## amorphous-phase InGaZnO4, Ga atom (bonded to 4 O; 3.35 Å from the defect) at interstitial H (charge -1; as H on metal; nearest metals Zn at 1.6 Å, Zn at 1.8 Å, Ga at 2.6 Å, Zn at 2.7 Å and In at 3.2 Å)
LAK on r²SCAN geometries results
remark: such values missed their lab check; a learned potential made the glass; usually not the lowest form at this charge
quadrupole interaction constant C_Q of the ⁷¹Ga nucleus: -6.4 MHz

## amorphous-phase Ga2O3, Ga atom (bonded to 4 O; 3.49 Å from the defect) at an O vacancy (charge 0; the missing O was bonded to 3 Ga; nearest metals Ga at 1.5 Å, Ga at 1.6 Å, Ga at 2.2 Å, Ga at 3.4 Å and Ga at 3.5 Å)
DFT (r2SCAN) results
remark: such values missed their lab check; a learned potential made the glass; the sign means little, as η is near 1
quadrupole interaction constant C_Q of the ⁷¹Ga nucleus: 13.1 MHz
asymmetry ηQ of the quadrupole coupling tensor: 0.93

## amorphous Ga-Zn oxide (Ga:Zn = 1:2), Ga atom (bonded to 4 O; 2.88 Å from the defect) at interstitial H (charge -1; as a hydroxyl; nearest metals Zn at 2.3 Å, Zn at 2.4 Å, Ga at 2.6 Å, Ga at 2.6 Å and Ga at 2.9 Å)
LAK on r²SCAN geometries results
remark: such values missed their lab check; a learned potential made the glass; metals trap two of the electrons, and in HSE06 such forms are almost never as stable as charge +1
quadrupole interaction constant C_Q of the ⁷¹Ga nucleus: -24.5 MHz

## In-Ga-Zn oxide (amorphous, 2:1:1 metal atomic ratio), Ga atom (bonded to 4 O; 2.57 Å from the defect) at an O vacancy (charge +2; the missing O was bonded to 1 In and 2 Ga; nearest metals In at 2.1 Å, Ga at 2.6 Å, Ga at 2.7 Å, Zn at 3.2 Å and In at 3.3 Å)
DFT (r2SCAN) results
remark: such values missed their lab check; a learned potential made the glass; the sign means little, as η is near 1
quadrupole interaction constant C_Q of the ⁷¹Ga nucleus: 18.1 MHz
asymmetry ηQ of the quadrupole coupling tensor: 0.91

## gallium zinc oxide (amorphous, 5 Ga per 1 Zn), Ga atom (bonded to 4 O; 3.47 Å from the defect) at an O vacancy holding one H (charge -1; as H on metal; the missing O was bonded to 3 Ga; nearest metals Ga at 1.5 Å, Ga at 1.7 Å, Ga at 1.9 Å, Ga at 3.3 Å and Ga at 3.5 Å)
LAK on r²SCAN geometries results
remark: such values missed their lab check; a learned potential made the glass; metals trap two of the electrons, and in HSE06 such forms are almost never as stable as charge +1
quadrupole interaction constant C_Q of the ⁷¹Ga nucleus: -18.5 MHz

## amorphous In-Ga-Zn oxide (In:Ga:Zn = 1:3:2), Ga atom (bonded to 4 O; 3.24 Å from the defect) at an O vacancy (charge +2; the missing O was bonded to 1 In, 1 Ga and 1 Zn; nearest metals Zn at 2.4 Å, In at 2.9 Å, Ga at 3.2 Å, Ga at 3.3 Å and Ga at 3.4 Å)
LAK on r²SCAN geometries results
remark: such values missed their lab check; a learned potential made the glass
quadrupole interaction constant C_Q of the ⁷¹Ga nucleus: -28.6 MHz

## In-Ga-Zn oxide (amorphous, 1:1:2 metal atomic ratio), Ga atom (bonded to 4 O at 1.80 to 1.89 Å), defect-free, quenched sample 5
r²SCAN with semicore states results
remark: such values missed their lab check; a learned potential made the glass; the sign means little, as η is near 1
quadrupole interaction constant C_Q of the ⁷¹Ga nucleus: -16.8 MHz

## amorphous In-Ga-Zn oxide (In:Ga:Zn = 3:1:1), Ga atom (bonded to 5 O; 2.85 Å from the defect) at interstitial H (charge +1; as a hydroxyl; nearest metals In at 2.6 Å, In at 2.7 Å, In at 2.8 Å, Ga at 2.8 Å and In at 3.0 Å)
LAK on r²SCAN geometries results
remark: such values missed their lab check; a learned potential made the glass
quadrupole interaction constant C_Q of the ⁷¹Ga nucleus: 15.3 MHz

## In-Ga-Zn oxide (amorphous, 1:2:1 metal atomic ratio), Ga atom (bonded to 4 O; to 5 O without the defect; 2.90 Å from the defect) at an O vacancy holding one H (charge -1; as H on metal; the missing O was bonded to 1 In and 2 Ga; nearest metals In at 1.6 Å, Ga at 1.7 Å, Ga at 2.0 Å, Zn at 3.4 Å and In at 3.8 Å)
DFT (r2SCAN) results
remark: such values missed their lab check; a learned potential made the glass; metals trap two of the electrons, and in HSE06 such forms are almost never as stable as charge +1
quadrupole interaction constant C_Q of the ⁷¹Ga nucleus: -22.9 MHz
asymmetry ηQ of the quadrupole coupling tensor: 0.27

## amorphous In-Ga oxide (In:Ga = 1:1), Ga atom (bonded to 5 O; to 4 O without the defect; 2.54 Å from the defect) at interstitial H (charge -1; as a hydroxyl; nearest metals Ga at 2.5 Å, In at 2.6 Å, Ga at 2.8 Å, In at 3.2 Å and In at 3.3 Å)
LAK on r²SCAN geometries results
remark: such values missed their lab check; a learned potential made the glass; metals trap two of the electrons, and in HSE06 such forms are almost never as stable as charge +1
quadrupole interaction constant C_Q of the ⁷¹Ga nucleus: -22.4 MHz

## indium gallium oxide (amorphous, 2 In per 1 Ga), Ga atom (bonded to 6 O at 1.90 to 2.14 Å), defect-free, quenched sample 2
r²SCAN with semicore states results
remark: such values missed their lab check; a learned potential made the glass
quadrupole interaction constant C_Q of the ⁷¹Ga nucleus: 25.2 MHz

## In-Ga-Zn oxide (amorphous, 1:4:1 metal atomic ratio), Ga atom (bonded to 4 O; 3.14 Å from the defect) at an O vacancy (charge +2; the missing O was bonded to 2 In and 1 Ga; nearest metals Ga at 2.2 Å, In at 2.5 Å, In at 2.6 Å, Ga at 3.1 Å and In at 3.4 Å)
HSE06 on r²SCAN geometries results
remark: such values missed their lab check; a learned potential made the glass
quadrupole interaction constant C_Q of the ⁷¹Ga nucleus: 29.6 MHz

## amorphous In-Ga-Zn oxide (In:Ga:Zn = 2:2:1), Ga atom (bonded to 4 O; 2.96 Å from the defect) at interstitial H (charge +1; as a hydroxyl; nearest metals Ga at 2.5 Å, In at 2.7 Å, Ga at 2.8 Å, Zn at 2.8 Å and In at 2.9 Å)
HSE06 on r²SCAN geometries results
remark: such values missed their lab check; a learned potential made the glass
quadrupole interaction constant C_Q of the ⁷¹Ga nucleus: 14.3 MHz

## indium gallium oxide (amorphous, 3 In per 1 Ga), Ga atom (bonded to 4 O at 1.79 to 1.91 Å), defect-free, quenched sample 2
LAK on r²SCAN geometries results
remark: such values missed their lab check; a learned potential made the glass
quadrupole interaction constant C_Q of the ⁷¹Ga nucleus: 15.5 MHz

## In-Ga-Zn oxide (amorphous, 3:1:2 metal atomic ratio), Ga atom (bonded to 5 O; to 4 O without the defect; 2.94 Å from the defect) at interstitial H (charge +1; as a hydroxyl; nearest metals In at 2.6 Å, In at 2.6 Å, In at 2.7 Å, Ga at 2.8 Å and Ga at 2.9 Å)
HSE06 on r²SCAN geometries results
remark: such values missed their lab check; a learned potential made the glass
quadrupole interaction constant C_Q of the ⁷¹Ga nucleus: -6.1 MHz